Q: What does DFT-r2SCAN give for Si on Ge's site next to interstitial H in diamond-cubic Ge [Fd-3m] (at the measured lattice, charge +1, C3v symmetry, atom: the defect's H, with 1 Si and 1 Ge as neighbours)?
A: The Si–H–Ge bond angle is 179 °.

Q: What does DFT-r2SCAN give for a substitutional Ca impurity at the Hf site (Ca_Hf) in m-HfO2 (net spin 1 μB at charge -1 and 0 μB at charge -2) (remark: one charge is never the lowest (negative U))?
A: The ΔQ (-1/-2) is 0.94 amu^½ Å and the maximum atomic displacement between charge states -1 and -2 is 0.04 Å.